Calculated properties

## α-cristobalite SiO₂(101) slab bearing 4.9 single silanols (≡Si-OH) per square nanometer of surface, loss peak (mostly the symmetric C-H stretch of CH3 bonded to N) in the infrared difference spectrum (after less before, reacting groups only, field normal to the surface, 20 cm-1 line width) of the step O-Mo(NMe2)3* → O-MoH(NMe2)2* + MeN=CH2 (earlier: Mo(NMe2)4 binds at O-H and loses NMe2 as HNMe2), lateral cell size 1.6 nm²
r2SCAN+rVV10 results
remark: such values missed their lab check in r2SCAN+rVV10; the product may have lower forms
harmonic wavenumber: 2956 cm-1